{"formula": "ScBiO3", "sg": "P21/c", "case": "(100) surface, 13.0 Å film", "xc": "HSEsol+SOC", "electron affinity (EA) [eV]": 2.71}
{"formula": "monoclinic Cs2Pb2Se4Sr(010) surface", "sg": "No. 12", "case": "slab thickness = 8.6 Å", "xc": "GGA-PBEsol", "electron affinity (EA) [eV]": 2.36}
{"formula": "monoclinic CuF6NiSr(100) surface", "sg": "No. 5", "case": "slab thickness = 10.8 Å", "xc": "HISS", "electron affinity (EA) [eV]": 3.67}
{"formula": "rhombohedral BiKSe2(11-20) surface", "sg": "No. 160", "case": "slab thickness = 6.3 Å", "xc": "PBEsol+D3(BJ)", "electron affinity (EA) [eV]": 3.20}
{"formula": "monoclinic ordered PbCdS1.5Te0.5(010) surface", "sg": "No. 8", "case": "slab thickness = 4.1 Å", "xc": "GGA-PBEsol", "electron affinity (EA) [eV]": 3.03}
{"formula": "NaGeP", "sg": "P63mc", "case": "(11-20) surface, 3.6 Å film", "xc": "HSE06", "electron affinity (EA) [eV]": 2.49}
{"formula": "hexagonal Ba3C3IrN3(0001) surface", "sg": "No. 176", "case": "slab thickness = 11.4 Å", "xc": "r²SCAN", "electron affinity (EA) [eV]": 1.56}
{"formula": "orthorhombic dicopper tin trisulfide(010) surface", "sg": "No. 44", "case": "slab thickness = 5.7 Å", "xc": "HSEsol", "remark": "doubtful: this k-mesh is coarse for a metal", "electron affinity (EA) [eV]": 4.47}